{"formula": "diamond cubic Si", "sg": "Fd-3m", "case": "Au on Si's site next to B on Si's site, charge +1, spin 1/2, about C3v symmetry, nucleus: Si with 1 B at 2.06 Å and 3 Si at 2.38 to 2.39 Å, 2.06 Å from the atom with the most spin, mean of 3 alike", "xc": "HSE", "remark": "sensitive to the k-mesh; rough, as it's sensitive to the k-mesh; the isotropic part lacks core polarization", "A_iso(²⁹Si) [MHz]": 15.1, "axial component b of the ²⁹Si hyperfine tensor (A∥ = a + 2b) [MHz]": -0.95}